r2SCAN meta-GGA gives a Ga atom (bonded to 4 O; 2.87 Å from the defect) at an O vacancy (charge +2; the missing O was bonded to 1 In, 1 Ga and 2 Zn; nearest metals Zn at 2.1 Å, Zn at 2.2 Å, Ga at 2.2 Å, In at 2.3 Å and Ga at 2.9 Å) in amorphous InGaZnO4 generated with a cooling rate of 3 K/ps (remark: such values missed their lab check; a learned potential made the glass) a ⁷¹Ga quadrupole coupling C_Q (eQV_zz/h) of 16.0 MHz and an asymmetry parameter η of the electric field gradient tensor of 0.69.